Cu2BaP2 in I4/mmm, #139; DFT (r2SCAN); mean atomic volume: 19 Å³/atom
AlIrFeNb(110) slab in F-43m, #216, slab thickness = 4.3 Å; DFT-PBEsol; electron work function: 4.5 eV
Bi2PdCs2 in C2/c, #15, K atom occupying a Cs lattice site (KCs) (18-fold site), 1/12 substitution; DFT (r2SCAN); calculated largest spacing between adjacent energy levels near the Fermi level: 0.804 eV; calculated highest occupied to lowest unoccupied eigenvalue gap: 0.804 eV
MgSiO3 post-perovskite in Cmcm, #63, Se atom occupying a Mg lattice site (SeMg), with 8.33% selenium; TASK; calculated largest spacing between adjacent energy levels near the Fermi level: 3.558 eV; calculated highest occupied to lowest unoccupied eigenvalue gap: 1.983 eV; vs lab value: undoped MgSiO3 (enstatite, Pbca): band gap 8.8 eV (300 K, normal-incidence specular reflectance)
L21 AlFe2Mn; PBEsol+DMFT (remark: not the ground state); largest long-lived d-shell local moment in the paramagnetic state: 2.334 Bohr magnetons; largest instantaneous d-shell magnetic moment: 2.793 Bohr magnetons
HgCs2F4(001) slab in I4/mmm, #139, slab thickness = 14.2 Å; r2SCAN-L (remark: doubtful: it includes the strain energy of another functional's geometry); surface energy: 0.2 J m⁻²
InBr3 in C2/m, #12, ultrathin sheet, 3L; BEEF-vdW; ionization energy: 7.6 eV
Hf2CSb in P63/mmc, #194; DFT (r2SCAN); mean atomic volume: 17 Å³/atom